Calculated properties

Boltzmann equation in PET-MAD, on a structure that the potential relaxed and DFT didn't predicts that As$_2$BaBe$_2$ (space group I4/mmm) (temperature: 300) has a ratio of coherences' conductivity κ$_C$ to total lattice thermal conductivity at room temperature (Boltzmann equation, machine-learned force field) of 1.54 %, a fraction of the scattering of heat-carrying phonons arising from four-phonon (4ph) processes at room temperature in a Boltzmann transport calculation with a machine learning interatomic potential (MLIP) of 11.2 %, a phonon mean free path at 50% cumulative lattice thermal conductivity at room temperature (BTE, machine-learning potential) of 19.1 nm, a κ$_{lat}$ (a axis, 300 K, MLIP-BTE) of 8.60 W m⁻¹ K⁻¹, a BTE-calculated LTC along the b axis at room temperature using a machine-learning force field (MLFF) of 8.60 W m⁻¹ K⁻¹ and a lattice thermal conductivity κ$_L$ in the c direction at room temperature from the phonon BTE with a machine learning interatomic potential of 3.65 W m⁻¹ K⁻¹.